Calculated properties

crystal & space group & functional & hyperbolic spectral bandwidth Δ(ħω) [eV] & mean interband ε″ (800–2500 nm) \\
\hline
Ba$_{3}$Zn$_{3}$In$_{8}$ intermetallic & Immm, orthorhombic & DFT-r2SCAN & 0.00 & 50 \\
Tl2Po5 & C2/m & r2SCAN+rVV10 & 0.63 & 21 \\
Y5AsTe5 & C2/m & r2SCAN+rVV10 & 0.00 & 4.2 \\
BaAu$_{4}$In$_{3}$ intermetallic & P4/mmm, tetragonal & DFT-r2SCAN & 0.00 & 48 \\
Ca3Ni4Cu2 & C2/m & DFT-r2SCAN & 0.00 & 32 \\
CaHfRu$_{6}$B$_{4}$ (calcium hafnium ruthenium boride) & Pmmm, orthorhombic & DFT-r2SCAN & 0.00 & 48 \\
Ag$_{3}$GaAl$_{2}$ intermetallic & P2$_{1}$/m, monoclinic & DFT-r2SCAN & 0.00 & 61 \\
YNi4Ge2 & P42/mnm & DFT-r2SCAN & 0.00 & 44 \\
Nb$_{4}$C$_{2}$AsS & P$\bar{6}$m2, hexagonal & DFT-r2SCAN & 0.00 & 46 \\
Zr5Sb3O & P63/mcm & DFT-r2SCAN & 0.00 & 40 \\
Ca$_{2}$Pt$_{3}$Sb (calcium platinum antimonide) & R$\bar{3}$m, rhombohedral & DFT-r2SCAN & 0.00 & 45 \\
Ca$_{2}$Ag$_{5}$Au$_{4}$ intermetallic & Fmmm, orthorhombic & DFT-r2SCAN & 0.00 & 29 \\